Computed values

Formula & Symmetry & Method & Result \\
\hline
CaZnAl2 & Cmcm & DFT-r2SCAN & total solar absorptance of a smooth, flat surface 38 %; plasmonic quality factor −ε_1/ε_2 at 532 nm 0.14; reflectivity R(λ = 532 nm) 63 %; daylight transmittance at a film thickness of 10 nm 13 %; 532 nm reflectivity contrast between light polarizations 3 points \\
Lu2BiCl2 & P-3m1 & r2SCAN+rVV10 & total solar absorptance of a smooth, flat surface 67 %; plasmonic quality factor −ε_1/ε_2 at 633 nm 0.00; reflectivity R(λ = 633 nm) 24 % \\